Simulation summary

- thermal ALD of MoSi2 on Si-terminated hexagonal MoSi2(10-11) from Mo(N(CH3)2)4, then Si3H8, doses: 10 Pa for 2 s then 100 Pa for 10 s, with 5 s purges: a mean-field microkinetic model on optB88-vdW//rev-vdW-DF2 (worse than guessing on published processes) (remark: this model missed its lab check; growth from the precursor alone may be false; the model has no sink for the precursor's carbon, so any that stays limits growth; saturation is unsure, as dense layers rebuild the surface; unlimited, CVD-like growth from an endless supply of gas, with solid MoC favoured; the amount may depend on the film's assumed reach; the precursor alone deposits more if its residues can form a compound) net Mo GPC at 300 °C 2700 atoms/nm², net Si GPC at 300 °C 5400 atoms/nm²